crystal  space group  system  functional  result
cubic RuCu2Al  F-43m, cubic  -  PET-OMat-S (machine-learned potential)  formation energy from the elements -0.15 eV/atom
monoclinic CaClI  C2/m, monoclinic  +3% uniaxial strain along [001]  PBEsol+D3  energy difference ΔE with respect to the unstrained lattice 2.365 meV per atom; uniaxial stress (tension positive) 0.808 GPa